Calculated properties

formula & space group & case & theory & remark & result \\
\hline
GaIn3Se2Te2 & Pm & - & HSE12 & doubtful: the result may owe much to the strain of another method's geometry & theoretical smallest direct gap 1.285 eV \\
Br2FKSn & P21/m & 2D form, number of layers: 1 & HSE06+D3 & - & electron affinity 2.46 eV \\
MoPtNi2 & Pnma & neutral Ni vacancy (site 1 of 2), 32-atom cell, from the pure elements & BEEF-vdW & doubtful: it includes the strain energy of another functional's geometry & formation energy 1.34 eV \\
(0 1 0)-oriented HgS3Se2Zn4 surface & Imm2 & slab thickness = 7.9 Å & HSE06 & - & ionization potential 6.31 eV \\
(10-10)-oriented Ni2Ti surface & P63/mmc & slab thickness = 12.2 Å & HSE06 & - & work function 4.04 eV \\
(0 0 1)-oriented Ca2N3P surface & Cmce & slab thickness = 16.8 Å & r²SCAN+D3(BJ) & - & electron affinity 1.26 eV \\
Ca4MgTe5 & R-3m & - & PBEsol & - & hole mass (harmonic mean over directions) 0.338 m_e \\
(1 0 0)-oriented Se4SiY5 surface & I4/m & slab thickness = 9.0 Å & r2SCAN & - & work function 2.63 eV \\